First-principles data

compound	space group	system	method	remark	result
aqueous cleavage of the Si-O bond of Si(C2H5)(OH)2-OSiH3 (a cluster model of a low-k film or a silane's monolayer) by water	-	3 further explicit waters, in pure water, associative path	ωB97M-V/C-PCM//B3LYP-D4	this method missed its lab check; in ωB97M-V/SMD it lies below a neighboring minimum, so is no barrier from that side	Gibbs free energy of the first transition state (Si-O bond formation and 2 H transfers) relative to the separated reactants at 25 °C 112.0 kJ mol⁻¹; Gibbs free energy of TS2 (Si–O bond cleavage with H transfer) relative to the separated reactants at 25 °C 112.6 kJ mol⁻¹
LiPdGa2	Fm-3m, cubic	-	RPBE + Boltzmann transport with electron-phonon scattering	the same calculation in r2SCAN missed its lab check	intrinsic (phonon-limited) resistivity ρ at 295 K 13.3 uOhm cm; phonon-limited electron mean free path at 295 K, calculated as ρλ divided by the phonon-limited resistivity 7.71 nm